DFT results

Formula, Symmetry, Theory, Result
Rb2AgNbS4, Fddd, DD-RSH-CAM with spin-orbit coupling, calculated bandgap 4.3 eV
SrNi10As6, Pnma, r²SCAN, magnetic moment 0.0 μB/atom